HSE06 on r²SCAN geometries predicts that an H atom (neighbours Ga at 1.62 Å (which has 3 O), Zn at 2.09 Å (3 O), In at 2.30 Å (5 O); nearest O at 2.63 and 2.71 Å) at an O vacancy holding one H (charge 0; as H on metal; the missing O was bonded to 2 In, 1 Ga and 1 Zn; nearest metals Ga at 1.8 Å, Zn at 2.0 Å, In at 2.3 Å, In at 3.6 Å and In at 3.7 Å) in amorphous InGaZnO4 cooled from the melt at 270 K/ps (remark: a learned potential made the glass; this form is never the stable one in HSE06) has an integrated s spin density within the atom's PAW sphere of 0.001 electrons.